Calculations on Sr2MgF6 in P21/c with r2SCAN meta-GGA yield an elastic stiffness constant C11 of 48.5 GPa, an elastic stiffness constant C12 of 35.4 GPa, an elastic stiffness constant C13 of 23.5 GPa, an elastic stiffness constant C22 of 94.7 GPa, an elastic stiffness constant C23 of 45.5 GPa and an elastic stiffness constant C33 of 76.7 GPa.
Calculations on PtSSi in Pca21 with r2SCAN meta-GGA yield an elastic stiffness constant C44 of 71.4 GPa, an elastic stiffness constant C55 of 73.7 GPa and an elastic stiffness constant C66 of 75.1 GPa.
Calculations on the Pd-Zn-Al compound PdZnAl4 in I41/amd with r2SCAN meta-GGA yield an elastic stiffness constant C11 of 149 GPa, an elastic stiffness constant C12 of 75.0 GPa, an elastic stiffness constant C13 of 76.7 GPa, an elastic stiffness constant C33 of 149 GPa, an elastic stiffness constant C44 of 59.2 GPa and an elastic stiffness constant C66 of 59.8 GPa.
With r²SCAN+rVV10, we obtain for Y3InTe6 in Cmc21 an elastic stiffness constant C44 of 16.2 GPa, an elastic stiffness constant C55 of 19.1 GPa and an elastic stiffness constant C66 of 17.0 GPa.
Calculations on the titanium gallium oxide Ti3GaO in Cmcm with r2SCAN meta-GGA yield an elastic stiffness constant C44 of 67.9 GPa, an elastic stiffness constant C55 of 114 GPa and an elastic stiffness constant C66 of 148 GPa.
Calculations on As2SeSr4 in Fd-3m with r²SCAN+rVV10 yield an elastic stiffness constant C11 of 39.4 GPa, an elastic stiffness constant C12 of 29.2 GPa and an elastic stiffness constant C44 of 12.6 GPa.
With r²SCAN+U, we obtain for AgFNiO4S in P-1 an elastic stiffness constant C45 of 12.2 GPa, an elastic stiffness constant C46 of 8.9 GPa and an elastic stiffness constant C56 of 0.4 GPa.
With r2SCAN meta-GGA, we obtain for the Ti-Cu-Ga compound Ti2CuGa3 in Cm an elastic stiffness constant C11 of 237 GPa, an elastic stiffness constant C12 of 95.0 GPa, an elastic stiffness constant C13 of 54.0 GPa, an elastic stiffness constant C22 of 242 GPa, an elastic stiffness constant C23 of 88.9 GPa and an elastic stiffness constant C33 of 223 GPa.
Calculations on the Zr-Pt-Al compound Zr2PtAl3 in R-3m with r2SCAN meta-GGA yield an elastic stiffness constant C11 of 263 GPa, an elastic stiffness constant C12 of 79.0 GPa, an elastic stiffness constant C13 of 87.7 GPa, an elastic stiffness constant C33 of 279 GPa, an elastic stiffness constant C44 of 96.7 GPa and an elastic stiffness constant C14 of -2.1 GPa.
Calculations on C9H16N3O2P in P21 with r²SCAN+rVV10 yield an elastic stiffness constant C46 of -0.1 GPa.
With r2SCAN meta-GGA, we obtain for Ge2S3SnY6 in C2/m an elastic stiffness constant C44 of 61.2 GPa, an elastic stiffness constant C55 of 35.9 GPa, an elastic stiffness constant C66 of 36.1 GPa, an elastic stiffness constant C15 of 7.9 GPa, an elastic stiffness constant C25 of -4.0 GPa and an elastic stiffness constant C35 of -11.0 GPa.
With r2SCAN meta-GGA, we obtain for the barium aluminum oxide BaAl4O7 in Pmn21 an elastic stiffness constant C44 of 37.9 GPa, an elastic stiffness constant C55 of 42.9 GPa and an elastic stiffness constant C66 of 30.6 GPa.
With r2SCAN meta-GGA, we obtain for the Ca-Ir-Ga compound Ca2Ir2Ga3 in C2/m an elastic stiffness constant C11 of 104 GPa, an elastic stiffness constant C12 of 55.4 GPa, an elastic stiffness constant C13 of 48.2 GPa, an elastic stiffness constant C22 of 163 GPa, an elastic stiffness constant C23 of 103 GPa and an elastic stiffness constant C33 of 155 GPa.
Calculations on Ag2CaGeS4 in I222 with r2SCAN meta-GGA yield an elastic stiffness constant C11 of 104 GPa, an elastic stiffness constant C12 of 32.8 GPa, an elastic stiffness constant C13 of 44.7 GPa, an elastic stiffness constant C22 of 68.2 GPa, an elastic stiffness constant C23 of 28.4 GPa and an elastic stiffness constant C33 of 41.2 GPa.
Calculations on the palladium selenide Pd3Se4 in C2/m with r2SCAN meta-GGA yield an elastic stiffness constant C11 of 96.4 GPa, an elastic stiffness constant C12 of 61.9 GPa, an elastic stiffness constant C13 of 58.8 GPa, an elastic stiffness constant C22 of 127 GPa, an elastic stiffness constant C23 of 73.7 GPa and an elastic stiffness constant C33 of 129 GPa.
With r²SCAN+rVV10, we obtain for C7H8N2O2 in P-1 an elastic stiffness constant C24 of -1.1 GPa, an elastic stiffness constant C25 of 0.4 GPa, an elastic stiffness constant C26 of -8.4 GPa, an elastic stiffness constant C34 of -2.7 GPa, an elastic stiffness constant C35 of -2.5 GPa and an elastic stiffness constant C36 of -1.5 GPa.
With r²SCAN+rVV10, we obtain for the yttrium gallium selenide Y5GaSe5 in C2/m an elastic stiffness constant C44 of 29.1 GPa, an elastic stiffness constant C55 of 48.7 GPa, an elastic stiffness constant C66 of 31.1 GPa, an elastic stiffness constant C15 of -14.2 GPa, an elastic stiffness constant C25 of 0.1 GPa and an elastic stiffness constant C35 of 15.0 GPa.
Calculations on BaSnS3 in Pnma with r²SCAN+rVV10 yield an elastic stiffness constant C44 of 34.8 GPa, an elastic stiffness constant C55 of 28.4 GPa and an elastic stiffness constant C66 of 39.3 GPa.
With r2SCAN meta-GGA, we obtain for the scandium zirconium phosphide ScZr3P4 in P2/c an elastic stiffness constant C44 of 110 GPa, an elastic stiffness constant C55 of 111 GPa, an elastic stiffness constant C66 of 81.8 GPa, an elastic stiffness constant C15 of -39.0 GPa, an elastic stiffness constant C25 of 37.5 GPa and an elastic stiffness constant C35 of -0.7 GPa.
Calculations on C2H10Ce2F10N2 in C2/c with r²SCAN+rVV10 yield an elastic stiffness constant C44 of 29.9 GPa, an elastic stiffness constant C55 of 17.6 GPa, an elastic stiffness constant C66 of 15.2 GPa, an elastic stiffness constant C15 of 13.9 GPa, an elastic stiffness constant C25 of 12.4 GPa and an elastic stiffness constant C35 of -3.0 GPa.
With r2SCAN meta-GGA, we obtain for the V-Fe-Pt compound V3Fe2Pt3 in Immm an elastic stiffness constant C11 of 256 GPa, an elastic stiffness constant C12 of 141 GPa, an elastic stiffness constant C13 of 171 GPa, an elastic stiffness constant C22 of 244 GPa, an elastic stiffness constant C23 of 164 GPa and an elastic stiffness constant C33 of 235 GPa.
Calculations on FO3PSn in P21/c with r²SCAN+rVV10 yield an elastic stiffness constant C11 of 75.8 GPa, an elastic stiffness constant C12 of 16.3 GPa, an elastic stiffness constant C13 of 21.9 GPa, an elastic stiffness constant C22 of 41.6 GPa, an elastic stiffness constant C23 of 12.5 GPa and an elastic stiffness constant C33 of 40.4 GPa.
Calculations on the lanthanum iridium bismuth oxide La3IrBiO in P21/m with r²SCAN+rVV10 yield an elastic stiffness constant C44 of 28.0 GPa, an elastic stiffness constant C55 of 19.7 GPa, an elastic stiffness constant C66 of 33.4 GPa, an elastic stiffness constant C15 of 0.2 GPa, an elastic stiffness constant C25 of 0.3 GPa and an elastic stiffness constant C35 of -3.9 GPa.
With r2SCAN meta-GGA, we obtain for HfRh3B in Pm-3m an elastic stiffness constant C11 of 434 GPa, an elastic stiffness constant C12 of 148 GPa and an elastic stiffness constant C44 of 93.8 GPa.
Calculations on I6O18Rb2Zr in R-3 with r2SCAN meta-GGA yield an elastic stiffness constant C11 of 62.7 GPa, an elastic stiffness constant C12 of 15.5 GPa, an elastic stiffness constant C13 of 8.0 GPa, an elastic stiffness constant C33 of 50.7 GPa, an elastic stiffness constant C44 of 20.0 GPa and an elastic stiffness constant C14 of -2.7 GPa.
Calculations on the Y-Mg-Ag compound Y4Mg5Ag in C2/m with r2SCAN meta-GGA yield an elastic stiffness constant C44 of 18.1 GPa, an elastic stiffness constant C55 of 35.8 GPa, an elastic stiffness constant C66 of 37.9 GPa, an elastic stiffness constant C15 of 13.8 GPa, an elastic stiffness constant C25 of -8.8 GPa and an elastic stiffness constant C35 of -4.3 GPa.
Calculations on C3H3NO2S2 in P21/c with r²SCAN+rVV10 yield an elastic stiffness constant C46 of -3.0 GPa.
With r²SCAN+rVV10, we obtain for C7H13O8N in P1 an elastic stiffness constant C44 of 13.8 GPa, an elastic stiffness constant C55 of 5.6 GPa, an elastic stiffness constant C66 of 20.3 GPa, an elastic stiffness constant C14 of 5.0 GPa, an elastic stiffness constant C15 of -1.0 GPa and an elastic stiffness constant C16 of -11.3 GPa.
Calculations on the chromium aluminum boride CrAlB in Cmcm with r2SCAN meta-GGA yield an elastic stiffness constant C44 of 212 GPa, an elastic stiffness constant C55 of 179 GPa and an elastic stiffness constant C66 of 190 GPa.
With r²SCAN+rVV10, we obtain for the potassium strontium bromide K2Sr3Br8 in C2/m an elastic stiffness constant C46 of 0.8 GPa.
With r²SCAN+rVV10, we obtain for the gallium aluminum telluride GaAlTe2 in Pnma an elastic stiffness constant C44 of 23.5 GPa, an elastic stiffness constant C55 of 14.7 GPa and an elastic stiffness constant C66 of 17.6 GPa.
Calculations on the La-Mg-Ag compound LaMg6Ag4 in P-6m2 with r2SCAN meta-GGA yield an elastic stiffness constant C11 of 76.6 GPa, an elastic stiffness constant C12 of 44.7 GPa, an elastic stiffness constant C13 of 46.8 GPa, an elastic stiffness constant C33 of 78.1 GPa and an elastic stiffness constant C44 of 30.0 GPa.